Computed values

MgZn<sub>2</sub>Te<sub>3</sub> in Imm2 by AM05 -> theoretical width of the largest electronic gap close to E<sub>F</sub> 1.597 eV, theoretical energy separation between the highest filled and lowest empty states 1.597 eV